According to DD-PBE0 on HSE06 geometries, Zn on Si's site next to interstitial F in diamond cubic Si (Fd-3m) (charge +1, spin 1, about Cs symmetry, nucleus: Si with 4 Si at 2.36 to 2.37 Å, 3.69 Å from the atom with the most spin, mean of 6 alike) (remark: the ground state is unsure; not fully relaxed; sensitive to the k-mesh; the isotropic part lacks core polarization) has a ²⁹Si Fermi contact term of -3.30 MHz and an A_dip(²⁹Si) (A∥ = A_iso + 2A_dip) of -1.83 MHz.

At the DD-PBE0 on HSE06 geometries level, N on O's site next to a vacancy of O in Si2N2O (Cmc21) (charge +2, spin 1/2, about Cs symmetry, nucleus: Si with 1 O at 1.62 Å and 3 N at 1.72 to 1.73 Å, 3.22 Å from the atom with the most spin, mean of 2 alike) (remark: the isotropic part lacks core polarization) shows a ²⁹Si Fermi contact term of 1.52 MHz and an A_dip(²⁹Si) (A∥ = A_iso + 2A_dip) of -0.38 MHz.